First-principles data

compound  symmetry  functional  result
orthorhombic BaSr$_{3}$Ir  Cmc2$_{1}$, orthorhombic  r2SCAN+rVV10  enthalpy of formation -0.15 eV atom⁻¹
Ba3Lu4O9  R3  r2SCAN with HSE06 band edges  p-type doping limit above the VBM 0.72 eV